{"compound": "LiTa3O8(001) slab", "space_group": "P2_1/c, no. 14", "system": "top layer O, then O", "method": "r2SCAN meta-GGA", "out-of-plane displacement of outer oxygen atoms (positive away from the slab centre) [Å]": 0.02}
{"compound": "ZrPdSi", "space_group": "Pnma", "system": "(210) surface, ending in Si over Zr", "method": "r2SCAN meta-GGA", "out-of-plane displacement of outer silicon atoms (positive away from the slab centre) [Å]": -0.01}
{"compound": "Sc6AsS4(001) slab", "space_group": "Cmcm, no. 63", "system": "top layer half a plane of ScAs, then Sc", "method": "r2SCAN meta-GGA", "out-of-plane displacement of outer scandium atoms (positive away from the slab centre) [Å]": -0.03, "out-of-plane displacement of outer arsenic atoms (positive away from the slab centre) [Å]": -0.40}
{"compound": "TlCuHfSe3(011) slab", "space_group": "Cmcm, no. 63", "system": "top layer Cu, then Se", "method": "r2SCAN meta-GGA", "out-of-plane displacement of outer copper atoms (positive away from the slab centre) [Å]": -0.28}
{"compound": "L12 LaPd3(111) slab", "system": "top layer LaPd3, then LaPd3", "method": "r2SCAN meta-GGA", "out-of-plane displacement of outer lanthanum atoms (positive away from the slab centre) [Å]": 0.15, "out-of-plane displacement of outer palladium atoms (positive away from the slab centre) [Å]": -0.12}
{"compound": "Mg2Ni3P(0001) slab", "space_group": "R-3m, no. 166", "system": "top layer half a plane of P, then Mg", "method": "r2SCAN meta-GGA", "out-of-plane displacement of outer phosphorus atoms (positive away from the slab centre) [Å]": -0.18}
{"compound": "M'-YTaO4(10-1) slab", "space_group": "P2/c, no. 13", "system": "top layer O, then O and YTa", "method": "r2SCAN meta-GGA", "out-of-plane displacement of outer oxygen atoms (positive away from the slab centre) [Å]": 0.25}
{"compound": "BaBiBS4(20-1) slab", "space_group": "C2/m, no. 12", "system": "top layer Ba, then S", "method": "r2SCAN meta-GGA", "out-of-plane displacement of outer barium atoms (positive away from the slab centre) [Å]": -0.48}
{"compound": "TaRhSn(100) slab", "space_group": "F-43m, no. 216", "system": "top layer half a plane of Rh, then TaSn", "method": "r2SCAN meta-GGA", "out-of-plane displacement of outer rhodium atoms (positive away from the slab centre) [Å]": -0.28}
{"compound": "Ca2CrTaO6", "space_group": "P21/c", "system": "(010) surface, ending in 2 O over Ca", "method": "r2SCAN+U", "out-of-plane displacement of outer oxygen atoms (positive away from the slab centre) [Å]": -0.21}
{"compound": "TlSe-type TlS(301) slab", "system": "top layer S, then 2 Tl", "method": "r2SCAN+rVV10", "out-of-plane displacement of outer sulfur atoms (positive away from the slab centre) [Å]": 0.00}
{"compound": "YbAgSi(10-10) slab", "space_group": "P-62m, no. 189", "system": "top layer half a plane of YbAgSi, then Ag", "method": "r2SCAN meta-GGA", "out-of-plane displacement of outer silver atoms (positive away from the slab centre) [Å]": -0.31, "out-of-plane displacement of outer ytterbium atoms (positive away from the slab centre) [Å]": 0.01, "out-of-plane displacement of outer silicon atoms (positive away from the slab centre) [Å]": -0.01}
{"compound": "C8H10K2N2Zn(010) slab", "space_group": "C2/c, no. 15", "system": "top layer 2 H, then half a plane of H and 2 C", "method": "r2SCAN+rVV10", "out-of-plane displacement of outer hydrogen atoms (positive away from the slab centre) [Å]": 0.05}
{"compound": "Y2CrS4", "space_group": "Pca21", "system": "(100) surface, ending in S over 2 S", "method": "r2SCAN meta-GGA", "out-of-plane displacement of outer sulfur atoms (positive away from the slab centre) [Å]": -0.17}
{"compound": "TlF3", "space_group": "Pnma", "system": "(031) surface, ending in Tl over 2 F", "method": "r2SCAN meta-GGA", "out-of-plane displacement of outer thallium atoms (positive away from the slab centre) [Å]": -0.37}
{"compound": "BaLaZn2Ge2(10-10) slab", "space_group": "P-3m1, no. 164", "system": "top layer half a plane of BaLa, then ZnGe", "method": "r2SCAN meta-GGA", "out-of-plane displacement of outer barium atoms (positive away from the slab centre) [Å]": -0.02, "out-of-plane displacement of outer lanthanum atoms (positive away from the slab centre) [Å]": -0.16}
{"compound": "C15 CaNi2", "space_group": "Fd-3m", "system": "(100) surface, ending in half a plane of Ni over Ca", "method": "r2SCAN meta-GGA", "out-of-plane displacement of outer nickel atoms (positive away from the slab centre) [Å]": -0.28}
{"compound": "Ba3Ge5(111) slab", "space_group": "Cmcm, no. 63", "system": "top layer Ba, then Ba and BaGe2", "method": "r2SCAN meta-GGA", "out-of-plane displacement of outer barium atoms (positive away from the slab centre) [Å]": -0.29}
{"compound": "LaY5Sb6", "space_group": "C2/m", "system": "(10-1) surface, ending in LaY5Sb6 over LaY5Sb6", "method": "r2SCAN+rVV10", "out-of-plane displacement of outer antimony atoms (positive away from the slab centre) [Å]": 0.10, "out-of-plane displacement of outer yttrium atoms (positive away from the slab centre) [Å]": -0.15, "out-of-plane displacement of outer lanthanum atoms (positive away from the slab centre) [Å]": 0.03}
{"compound": "rhombohedral La2NiMnO6(10-14) slab", "system": "top layer 2 O, then La2NiMnO2", "method": "r2SCAN+U", "out-of-plane displacement of outer oxygen atoms (positive away from the slab centre) [Å]": -0.23}
{"compound": "La2Si3O9(10-11) slab", "space_group": "P6_3/m, no. 176", "system": "top layer SiO, then O", "method": "r2SCAN meta-GGA", "out-of-plane displacement of outer silicon atoms (positive away from the slab centre) [Å]": -1.23, "out-of-plane displacement of outer oxygen atoms (positive away from the slab centre) [Å]": 0.08}
{"compound": "Cr2TiTe6(40-1) slab", "space_group": "C2/m, no. 12", "system": "top layer Te, then Te, Cr, Te and Ti", "method": "r2SCAN+rVV10", "out-of-plane displacement of outer tellurium atoms (positive away from the slab centre) [Å]": -0.56}
{"compound": "RuAl6(110) slab", "space_group": "Cmcm, no. 63", "system": "top layer Al, then 2 Al", "method": "r2SCAN meta-GGA", "out-of-plane displacement of outer aluminum atoms (positive away from the slab centre) [Å]": -0.14}
{"compound": "Cu2BeGeSe4", "space_group": "I-42m", "system": "(001) surface, ending in half a plane of Cu over 2 Se", "method": "r2SCAN meta-GGA", "out-of-plane displacement of outer copper atoms (positive away from the slab centre) [Å]": -1.02}